compound & system & theory & remark & F-H bond length of the adsorbed species [Å] \\
\hline
HF* on TaSi2(10-12) (Si-terminated) with 15.7 F per nm² pre-adsorbed & 1.53 nm² cell & rev-vdW-DF2 & the surface itself rearranges; the layer rearranges into a lower form than its reference; the layer has a lower arrangement that the search missed; the search may have missed a lower arrangement of the layer; may include a further rebuilding of the surface & 0.94 \\